Simulation summary

r2SCAN+rVV10//rev-vdW-DF2 gives the breakup of surface-bound HCOOH into adsorbed HCO and OH fragments on the (110) face of molybdenum already carrying 4.5 N(CH3)2 per square nanometer (1.12 nm² cell) (remark: the same calculation in rev-vdW-DF2 missed its lab check on clean surfaces' barriers; the layer rearranges into a higher form than its reference, and a lower one may exist) a forward activation barrier from the adsorbed reactant of 0.46 eV, an ETS − E(separately adsorbed products) of 2.12 eV and a TS energy shift, covered minus clean surface, gas-referenced of 0.91 eV.
r2SCAN+rVV10//rev-vdW-DF2 gives Al(CH3)Cl* → Al(CH3)* + Cl* on the Al-terminated Ni2Al3(10-11) surface (remark: the same calculation in rev-vdW-DF2 missed its lab check; the top lies below the separated reactants or products) a forward activation barrier from the adsorbed reactant of -0.01 eV.
RPBE//rev-vdW-DF2 gives the reaction Cu(P(CH3)3)(acac)* → Cu(CH3C(O)CHC(CH2)O)(P(CH3)3)* + H* on Al/Cu-terminated θ-CuAl2(101) (acac: acetylacetonate) (remark: only an estimate, as no saddle converged) a forward activation barrier from the adsorbed reactant of 1.07 eV and a saddle-point energy with respect to the gaseous reactant of 0.18 eV.
optB88-vdW//rev-vdW-DF2 predicts that the reaction AlH3(N(CH3)3)* → AlH2(N(CH3)3)* + H* on Al-terminated D023-ZrAl3(110) (remark: the same calculation in rev-vdW-DF2 missed its lab check; only an estimate, as no saddle converged) has a forward activation barrier from the adsorbed reactant of 0.08 eV and a saddle-point energy with respect to the gaseous reactant of -1.57 eV.
r2SCAN+rVV10//rev-vdW-DF2 predicts that the dissociation of adsorbed SiH3CH3 into adsorbed CH3 and SiH3 on Si-terminated TaSi2(10-12) with 15.7 preadsorbed F atoms per nm² (1.53 nm² cell) (remark: the same calculation in rev-vdW-DF2 missed its lab check on clean surfaces' barriers; the surface itself rearranges; the layer rearranges into a lower form than its reference; the layer has a lower arrangement that the search missed; the barrier may be too high, as the path starts above the reactants' lowest state; counts from the reactant's rearranged layer; the top may be too high, as its layer is in a higher form than the reactant's; the search may have missed a lower arrangement of the layer; may include a further rebuilding of the surface) has a forward activation barrier from the adsorbed reactant of 1.64 eV.
rev-vdW-DF2 predicts that the reaction SiH2Cl2* → SiH2Cl* + Cl* on Si-terminated CoSi2(111) precovered with 3.6 CO per nm² (1.12 nm² cell) (remark: this method missed its lab check on clean surfaces' barriers) has a forward activation barrier from the adsorbed reactant of 0.82 eV, an ETS − E(separately adsorbed products) of 1.16 eV, a saddle-point energy with respect to the gaseous reactant of 0.37 eV and a TS energy shift, covered minus clean surface, gas-referenced of -0.07 eV.
rev-vdW-DF2 predicts that the reaction Al(N(CH3)2)2F* → Al(N(CH3)2)F* + N(CH3)2* on Al/Ru-terminated RuAl(110) (remark: this method missed its lab check) has a forward activation barrier from the adsorbed reactant of 0.54 eV and a saddle-point energy with respect to the gaseous reactant of -2.34 eV.
rev-vdW-DF2 predicts that the reaction Ir(Cp)* → Ir* + (Cp)* on Ir(100) (remark: this method missed its lab check; DFT didn't follow the whole path) has a forward activation barrier from the adsorbed reactant of 1.41 eV.
r2SCAN+rVV10//rev-vdW-DF2 gives the reaction CH3OH* → CH3O* + H* on Ru(0001) precovered with 1.3 dmbd per nm² (1.59 nm² cell, dmbd: 2,3-dimethylbutadiene) (remark: the same calculation in rev-vdW-DF2 missed its lab check on clean surfaces' barriers) a forward activation barrier from the adsorbed reactant of 0.61 eV and an ETS − E(separately adsorbed products) of 1.32 eV.
rev-vdW-DF2 predicts that the reaction Rh(acac)(cod)* → Rh(acac)* + cod* on Rh(211) precovered with 5.6 CH3 per nm² (1.78 nm² cell, acac: acetylacetonate, cod: 1,5-cyclooctadiene) (remark: this method missed its lab check on clean surfaces' barriers; the layer rearranges into a higher form than its reference, and a lower one may exist; a lower path may have been missed; DFT didn't follow the whole path) has a forward activation barrier from the adsorbed reactant of 2.95 eV and a saddle-point energy with respect to the gaseous reactant of 1.98 eV.
rev-vdW-DF2 predicts that the reaction cyclo[CH(SiI2)CHCHCHCH]* → cyclo[CH(SiI)CHCHCHCH]* + I* on Si-terminated hexagonal MoSi2(10-11) (remark: this method missed its lab check; the surface itself rearranges; the saddle has no imaginary mode on a rigid slab; the barrier may be too low, as DFT didn't follow the whole path) has a forward activation barrier from the adsorbed reactant of 0.15 eV.
rev-vdW-DF2 gives the dissociation of adsorbed Al(CH3)3 into adsorbed Al(CH3)2 and CH3 on Al-terminated Al3Ta(110) with 7.2 preadsorbed Br atoms per nm² (1.4 nm² cell) (remark: this method missed its lab check on clean surfaces' barriers; the surface itself rearranges; the layer rearranges into a lower form than its reference; the layer has a lower arrangement that the search missed; counts from the reactant's rearranged layer; may include a further rebuilding of the surface) a forward activation barrier from the adsorbed reactant of 0.50 eV.
r2SCAN+rVV10//rev-vdW-DF2 predicts that the reaction CH2CO* → CH2* + CO* on Si-terminated MnP-type RhSi(011) (b < a < c) with 15.2 Si per nm² preadsorbed (1.58 nm² cell) (remark: the same calculation in rev-vdW-DF2 missed its lab check on clean surfaces' barriers) has a forward activation barrier from the adsorbed reactant of 1.94 eV and a saddle-point energy with respect to the gaseous reactant of -0.21 eV.
rev-vdW-DF2 predicts that the reaction cyclo[C(CO)CCHCHCH]* → cyclo[CCCHCHCH]* + CO* on Pt(111) (remark: this method missed its lab check) has a forward activation barrier from the adsorbed reactant of 0.97 eV.
r2SCAN+rVV10//rev-vdW-DF2 gives the reaction SiCl2(CH3)2* → SiCl2CH3* + CH3* on Cu(111) (remark: the same calculation in rev-vdW-DF2 missed its lab check) a forward activation barrier from the adsorbed reactant of 2.53 eV and a saddle-point energy with respect to the gaseous reactant of 1.98 eV.
r2SCAN+rVV10//rev-vdW-DF2 gives the reaction SiH3SiH2* → SiH3* + SiH2* on Ru/Si-terminated CsCl-type RuSi(110) precovered with 8.2 Si per nm² (0.97 nm² cell) (remark: the same calculation in rev-vdW-DF2 missed its lab check on clean surfaces' barriers; the surface itself rearranges; an adsorbed state may be short-lived) a forward activation barrier from the adsorbed reactant of 0.24 eV.
rev-vdW-DF2 predicts that the reaction Si2Cl6* → 2 SiCl3* on Co/Si-terminated CoSi(100) precovered with 20.5 Co per nm² (1.17 nm² cell) (remark: this method missed its lab check on clean surfaces' barriers; it may split as it lands; the path may rise further; only an estimate, as no saddle converged; further bonds break past the saddle) has a forward activation barrier from the adsorbed reactant of 0.00 eV.
RPBE//rev-vdW-DF2 predicts that the reaction CH3CH2CH2* → CH3CHCH2* + H* on Hf/N-terminated HfN(100) has a forward activation barrier from the adsorbed reactant of 1.07 eV.
rev-vdW-DF2 gives the reaction EtCpH* → (EtCp)* + H* on Al-terminated NiAl(100) (EtCpH: 1-ethylcyclopentadiene) (remark: this method missed its lab check) a forward activation barrier from the adsorbed reactant of 1.00 eV and a saddle-point energy with respect to the gaseous reactant of -1.73 eV.
optB88-vdW//rev-vdW-DF2 gives the reaction cyclo[CH2CH2CHCHCH]* → CpH* + H* on Si-terminated ZrSi2(021) (axes c < a < b) (remark: the same calculation in rev-vdW-DF2 missed its lab check) a forward activation barrier from the adsorbed reactant of 1.17 eV.
rev-vdW-DF2 gives the reaction H2* → 2 H* on Ni/Si-terminated NiSi(010) (axes b < a < c) (remark: this method missed its lab check) a forward activation barrier from the adsorbed reactant of 0.35 eV and a saddle-point energy with respect to the gaseous reactant of 0.25 eV.
r2SCAN+rVV10//rev-vdW-DF2 predicts that the SiHCl3* → SiHCl2* + Cl* step on Si-terminated C54-TiSi2(111) at an Cl precoverage of 10.3 nm⁻² (1.36 nm² cell) (remark: the same calculation in rev-vdW-DF2 missed its lab check on clean surfaces' barriers; the surface itself rearranges; the layer rearranges into a lower form than its reference; the layer has a lower arrangement that the search missed; counts from the reactant's rearranged layer; the top may be too high, as its layer is in a higher form than the reactant's; may include a further rebuilding of the surface) has a forward activation barrier from the adsorbed reactant of 2.55 eV.
RPBE//rev-vdW-DF2 predicts that the reaction Sc(Me-amd)3* → Sc(CH3NC(CH3)NCH2)(Me-amd)2* + H* on Sc/Si-terminated ScSi(010) (axes c < a < b) (Me-amd: N,N'-dimethylacetamidinate) has a forward activation barrier from the adsorbed reactant of 1.17 eV and a saddle-point energy with respect to the gaseous reactant of 0.30 eV.
r2SCAN+rVV10//rev-vdW-DF2 predicts that Al(CH3)2Cl2* dissociating to Al(CH3)Cl2* + CH3* on Al/Cu-terminated η2 CuAl(001) in the b < c < a axis convention (remark: the same calculation in rev-vdW-DF2 missed its lab check) has a forward activation barrier from the adsorbed reactant of 0.34 eV.